First-principles data

Compound	Symmetry	Functional	Remark	E_mix (ref. AgHg2InS4 and AgHg2InSe4, both I-42m) [meV/atom]
AgHg2InSeS3	Cm	PBEsol	-	1.995
AgHg2InSe2S2	Fmm2	HSE06	doubtful: it includes the strain energy of another functional's geometry	5.015